First-principles data

ωB97M-V/SMD//B3LYP-D4 with 12 explicit outer waters and a learned potential's vibrations predicts that the aqueous conversion of [Ge(C2O4)(OH)2(H2O)2] (octahedral, singlet, ligand bound by 2 carboxyl O) to [Ge(C2O4)(OH)2(H2O)] (trigonal bipyramidal, singlet, ligand bound by 2 carboxyl O) (balanced by liquid water; ligand, in any protonation state: oxalate) (remark: not checked against measurements; unsure by about 10 kJ/mol) has a ΔG° at 25 °C of 13.0 kJ/mol.
ωB97M-V/SMD//B3LYP-D4 with 12 explicit outer waters and a learned potential's vibrations gives the formation of trigonal-bipyramidal [CdCl<sub>3</sub>(H<sub>2</sub>O)<sub>2</sub>]⁻(aq) from octahedral [CdCl<sub>3</sub>(H<sub>2</sub>O)<sub>3</sub>]⁻(aq) (both singlets) (water in the balanced reaction taken as liquid) (remark: not checked against measurements; unsure by about 10 kJ/mol) a ΔG° at 25 °C of 18.0 kJ/mol.
PBE0-D3(BJ)/SMD//B3LYP-D4 with no outer waters gives the aqueous conversion of [Ni(C2H4NO2)2(H2O)2] (octahedral, triplet, ligand bound by 2 amine N and 2 carboxyl O) to [Ni(C2H4NO2)2] (square planar, singlet, ligand bound by 2 amine N and 2 carboxyl O) (balanced by liquid water; ligand, in any protonation state: glycinate) (remark: not checked against measurements) a ΔG° at 25 °C of 37.9 kJ/mol.
r2SCAN-D4/SMD//B3LYP-D4 with no outer waters predicts that the aqueous conversion of [Ni(NO3)2(H2O)4] (octahedral, triplet, ligand bound by 2 O) to [Ni(NO3)2(H2O)2] (octahedral, triplet, ligand bound by 4 O) (balanced by liquid water; ligand, in any protonation state: nitrate) (remark: not checked against measurements) has a ΔG° at 25 °C of 10.6 kJ/mol.
LC-ωPBE-D3(BJ)/SMD//B3LYP-D4 with no outer waters gives the aqueous conversion of [Si(C7H5O3)(OH)3] (tetrahedral, singlet, ligand bound by 1 carboxyl O, protonated at phenolic O) to [Si(C7H4O3)(OH)2] (tetrahedral, singlet, ligand bound by 1 carboxyl O and 1 phenolic O) (balanced by liquid water; ligand, in any protonation state: salicylate) (remark: not checked against measurements) a ΔG° at 25 °C of 6.5 kJ/mol.
LC-ωPBE-D3(BJ)/SMD//B3LYP-D4 with no outer waters predicts that the aqueous conversion of [Si(C6H4O2)3]²⁻ (octahedral, singlet, ligand bound by 6 phenolic O) to [Si(C6H4O2)2(C6H5O2)(OH)]²⁻ (octahedral, singlet, ligand bound by 5 phenolic O, protonated at phenolic O) (balanced by liquid water; ligand, in any protonation state: catecholate) (remark: not checked against measurements) has a ΔG° at 25 °C of 33.5 kJ/mol.
ωB97M-V/SMD//B3LYP-D4 with no outer waters gives the aqueous conversion of [Ni(OH)3(H2O)3] (octahedral, doublet) to [Ni(OH)3(H2O)2] (trigonal bipyramidal, quartet) (balanced by liquid water) (remark: not checked against measurements) a ΔG° at 25 °C of 6.8 kJ/mol.
ωB97M-V/SMD//B3LYP-D4 with 12 explicit outer waters and a learned potential's vibrations gives the aqueous conversion of [Fe(NO3)3(H2O)2] (pentagonal bipyramidal, sextet, ligand bound by 5 O) to [Fe(NO3)3(H2O)3] (pentagonal bipyramidal, sextet, ligand bound by 4 O) (balanced by liquid water; ligand, in any protonation state: nitrate) (remark: not checked against measurements; unsure by about 10 kJ/mol) a ΔG° at 25 °C of 4.0 kJ/mol.